Calculated properties

| Compound | Theory | Remark | ΔG of adsorption at 200 °C and a pressure of 10 Pa, harmonic adsorbate model [eV] | ΔG of adsorption at 300 °C and a pressure of 10 Pa, harmonic adsorbate model [eV] | ΔG of adsorption at 400 °C and a pressure of 10 Pa, harmonic adsorbate model [eV] |
|---|---|---|---|---|---|
| atomic iodine adsorbed on ruthenium (0001) | r²SCAN+rVV10//rev-vdW-DF2 | the same calculation in rev-vdW-DF2 missed its lab check on binding energies | -2.89 | -2.68 | -2.47 |
| CH$_2$CCHCCH/NiSi(010) (Ni/Si-terminated, axis convention b < a < c) | r²SCAN+rVV10//rev-vdW-DF2 | the same calculation in rev-vdW-DF2 missed its lab check on binding energies | -3.40 | -3.06 | -2.72 |
| CH3CH2CH2CH3 adsorbed on Ir(111) | r²SCAN+rVV10//rev-vdW-DF2 | the same calculation in rev-vdW-DF2 missed its lab check on binding energies | 0.42 | 0.65 | 0.88 |
| MoOCl$_2$ on the (111) surface of molybdenum | RPBE//rev-vdW-DF2 | the same calculation in rev-vdW-DF2 missed its lab check on binding energies | -3.47 | -3.17 | -2.87 |
| surface-bound SiH$_2$Cl$_2$ on silicon-terminated TaSi$_2$(10$\bar{1}$2) | rev-vdW-DF2 | this method missed its lab check on binding energies; some starts fell apart, so it may be short-lived | 0.37 | 0.63 | 0.88 |
| CH3CH2CH2CH3 adsorbed on Si/Ti-terminated C54-TiSi2(131) (axes a < b < c) | r²SCAN+rVV10//rev-vdW-DF2 | the same calculation in rev-vdW-DF2 missed its lab check on binding energies | 0.40 | 0.65 | 0.90 |
| NO adsorbed on the Co/Si-terminated CoSi(100) surface | r²SCAN+rVV10//rev-vdW-DF2 | the same calculation in rev-vdW-DF2 missed its lab check on binding energies; the slab's lower magnetic state isn't used | -1.34 | -1.10 | -0.87 |
| HCN adsorbed on Si-terminated tetragonal MoSi2(112) | rev-vdW-DF2 | this method missed its lab check on binding energies; the surface itself rearranges | -0.36 | -0.09 | 0.18 |